Calculated properties

- SrPbCl6 in R-3m, no. 166: DFT (PBEsol) average electron effective mass 0.31 m₀
- Ir2BiAsS2 in P21, no. 4: DFT (PBEsol) (remark: doubtful) average electron effective mass 0.56 m₀
- B2SbAs in P-4m2, no. 115: rMGGAC average electron effective mass 0.34 m₀
- Si8H19AlCl2N2 in P21: rev-vdW-DF2 (remark: doubtful) average electron effective mass 2.80 m₀